Computed values

Ni₂SnSb (Pmmn, orthorhombic)
functional: DFT (r2SCAN)
Fermi-level DOS including spin-orbit effects: 0.51 per eV per atom

NiPtP (Pmn2₁, orthorhombic)
functional: DFT (r2SCAN)
Fermi-level DOS including spin-orbit effects: 0.40 per eV per atom
cohesion energy calculated with SO coupling: 4.79 eV per atom

Ba₃Pt₂Ag₄ (C2/m, monoclinic)
functional: DFT (r2SCAN)
Fermi-level DOS including spin-orbit effects: 0.33 per eV per atom

Hf3Ti2As3 (P63/mcm)
functional: DFT (r2SCAN)
Fermi-level DOS including spin-orbit effects: 0.80 per eV per atom

U₄PdGa₁₂ (Im3̄m, cubic)
functional: DFT (r2SCAN)
Fermi-level DOS including spin-orbit effects: 0.37 per eV per atom

Ca₂Cu₃ZnSn₄ (P4̄m2, tetragonal)
functional: DFT (r2SCAN)
Fermi-level DOS including spin-orbit effects: 0.32 per eV per atom

Ag₂Au₆Sn (C2/m, monoclinic)
functional: DFT (r2SCAN)
Fermi-level DOS including spin-orbit effects: 0.29 per eV per atom

Ti₅TaRh₆ (Immm, orthorhombic)
functional: DFT (r2SCAN)
Fermi-level DOS including spin-orbit effects: 0.55 per eV per atom
cohesion energy calculated with SO coupling: 5.97 eV per atom

MgHf2Pt9 (P4/mmm)
functional: DFT (r2SCAN)
Fermi-level DOS including spin-orbit effects: 0.56 per eV per atom
cohesion energy calculated with SO coupling: 5.98 eV per atom

Ca₂MnPt₇P₃ (I4̄m2, tetragonal)
functional: DFT (r2SCAN)
Fermi-level DOS including spin-orbit effects: 0.31 per eV per atom
cohesion energy calculated with SO coupling: 5.06 eV per atom

YTa₂CrC₄ (Cmcm, orthorhombic)
functional: DFT (r2SCAN)
Fermi-level DOS including spin-orbit effects: 0.25 per eV per atom
cohesion energy calculated with SO coupling: 7.09 eV per atom

Tl₃CrU₃S₈ (R3̄m, rhombohedral)
functional: r2SCAN+rVV10
Fermi-level DOS including spin-orbit effects: 0.38 per eV per atom

MgAu₂In₂ (Pmmn, orthorhombic)
functional: DFT (r2SCAN)
Fermi-level DOS including spin-orbit effects: 0.27 per eV per atom

Mg4NiPt2 (R-3m)
functional: DFT (r2SCAN)
Fermi-level DOS including spin-orbit effects: 0.38 per eV per atom
cohesion energy calculated with SO coupling: 3.67 eV per atom

V₄IrGaC₂ (P6̄m2, hexagonal)
functional: DFT (r2SCAN)
Fermi-level DOS including spin-orbit effects: 0.50 per eV per atom

La₈SiSb₅ (I4̄, tetragonal)
functional: r2SCAN+rVV10
Fermi-level DOS including spin-orbit effects: 1.08 per eV per atom

Ta₄Mo₅ (I4/mmm, tetragonal)
functional: DFT (r2SCAN)
Fermi-level DOS including spin-orbit effects: 0.52 per eV per atom

BaPbTc₂O₈ (C2/m, monoclinic)
functional: DFT (r2SCAN)
Fermi-level DOS including spin-orbit effects: 0.36 per eV per atom

LaIrGa (Pnma)
functional: DFT (r2SCAN)
Fermi-level DOS including spin-orbit effects: 0.61 per eV per atom

RbNiPu₂S₄ (Cmcm, orthorhombic)
functional: DFT (r2SCAN)
Fermi-level DOS including spin-orbit effects: 0.40 per eV per atom

TiTaRhPt (I4̄m2, tetragonal)
functional: DFT (r2SCAN)
Fermi-level DOS including spin-orbit effects: 0.61 per eV per atom
cohesion energy calculated with SO coupling: 6.31 eV per atom

AgAm5S8 (I-4)
functional: DFT (r2SCAN)
Fermi-level DOS including spin-orbit effects: 0.98 per eV per atom

Ti₁₂CuSn₃ (Pmmm, orthorhombic)
functional: DFT (r2SCAN)
Fermi-level DOS including spin-orbit effects: 0.98 per eV per atom

NiTh5Se4 (I4/m)
functional: r2SCAN+rVV10
Fermi-level DOS including spin-orbit effects: 0.64 per eV per atom